Computed values

formula; case; theory; remark; (0/-2) charge transition level above the VBM of 4H-SiC [eV]
near-interface C_Si in SiO₂/4H-SiC (polar faces); 0.8 Å into the 4H-SiC from interface 1, the Si face, (0001), of 4H-SiC against SiO2, at a site bonded to 3 C + 1 O; HISS; "one site in one model; not converged with the cell's size; the same calculation in HSE06 missed its lab check"; 3.45